Computed values

CH$_{2}$C(CH)N* + O* → CHC(CH)N* + OH* on Mo(111) was studied in rev-vdW-DF2 (remark: not checked against measurements), where its energy of reaction with all species adsorbed separately equals 0.40 eV.

Within r2SCAN+rVV10//rev-vdW-DF2, the decomposition step of surface-bound cyclic C(CH$_{2}$CH$_{3}$)CH$_{2}$CH$_{2}$CH$_{2}$CH to cyclic C(CH$_{2}$CH$_{3}$)CH$_{2}$CH$_{2}$CHCH plus adsorbed H on Ru(10$\bar{1}$1) (remark: not checked against measurements) is found to have an energy of reaction with all species adsorbed separately of -0.79 eV.